First-principles data

[HSE06 hybrid DFT] diamond cubic silicon, (H_i–Se_Si) defect complex, charge 0, spin 1/2, about C3v symmetry, nucleus: Se with 3 Si at 2.45 Å, part of the defect, 2.45 Å from the atom with the most spin (remark: the cell is far too small for this state; the isotropic part lacks core polarization; in a test radical the isotropic part was over 25% off the all-electron value): selenium-77 hyperfine interaction tensor eigenvalue closest to zero = 853 MHz, ⁷⁷Se A-tensor principal component (middle by magnitude) = 853 MHz, principal ⁷⁷Se hyperfine coupling constant (largest in magnitude) = 912 MHz